First-principles data

At the DFT-r2SCAN level, the (130) surface of Zr19N20 in I4/m shows a surface energy per unit area of 1.7 J m-2.
According to G₀W₀@r²SCAN (with r²SCAN's spin-orbit coupling added), LaB3C3 in Pm-3n, No. 223 has a calculated Eg^dir (G0W0+SOC) of 2.46 eV and a calculated energy of the minimum direct gap above Eg in G₀W₀ with SO coupling of 1.18 eV.
According to DFT-r2SCAN, Ga2Ge2O7 in P21/c has a G-modulus of 78 GPa and a Young modulus of 199 GPa.
According to DFT-r2SCAN, Cr5Ge3 in Cc, No. 9 has a magnetization M of 0.0 μ_B/atom.
At the DFT-r2SCAN level, ThRu2Si2 in I4/mmm shows a D_calc of 9.44 g/cm3, an atomization energy per atom of 6.57 eV/atom and a density of states at the Fermi level of 0.45 per eV per atom.
At the r²SCAN+rVV10 level, HfTa3C3Bi2 in P3m1, No. 156 shows a volume of 16 A^3/atom.
According to RPBE, a (021)-oriented HfNiH3 surface in Cmcm, No. 63 (remark: on (021), nearest to Ni) has a DFT-RPBE energy of side-by-side H2 dissociation products of 0.28 eV.
At the DFT-r2SCAN level, Gd4Cr4SiO20 in I4_1/amd, No. 141 shows a volume of 14 A^3/atom.